Computed values

C$_{10}$H$_{4}$Br$_{4}$N$_{2}$ (#9), pressurized to 4 GPa by HISS -> electron effective mass m* 2.12 mₑ